Simulation summary

clean surface of Al2O3 in the amorphous phase, C atom (in C2H6Al; bonded to 3 H and Al, and to Al of the surface) of reacted AlMe2Cl (split into C2H6Al (on Al and O) and Cl (on Al)), surface coverage 0.90 nm⁻²; PBEsol ΔSCF on r2SCAN+rVV10 geometries (remark: its lab check passed, but had no case like this; one small patch, and a learned potential made the glass; other products may be lower); C 1s binding energy (referenced to the vacuum level of the adsorbate-free surface, calibrated to one measured line): 290.56 eV
Ir(PF3) adsorbed on the Ir(111) surface; RPBE//rev-vdW-DF2 (remark: the same calculation in rev-vdW-DF2 missed its lab check); formation energy ΔEf with respect to solid iridium and gaseous HF, PH3 and H2: -0.84 eV